According to SevenNet-l3i5 (machine-learned potential), the calcium cobalt arsenide CaCo2As2 (space group I4/mmm) has a cell volume per atom of 17 A^3/atom.